compound  case  method  remark  result
amorphous SiO2 with a surface OH density of 4.1 nm⁻²  those unreacted O-H bonds that were held in place (4 per cell) around the step O-H* + SiPh(OMe)3 → O-SiPh(OMe)2* + MeOH, supercell cross-section 1.5 nm²  finite-field PBEsol  not checked against measurements; one small patch, and a learned potential made the glass; the product may have lower forms; each bond is taken as a local mode  summed infrared intensity of their stretches (after the step, field normal to the surface) 46 km/mol
interstitial La in amorphous Ni50Zr50  starting positions at the largest voids, after relaxation, mean over sites  PBEsol on r²SCAN geometries  not checked against measurements; a learned potential made the glass  solution energy (against bulk La) 1.03 eV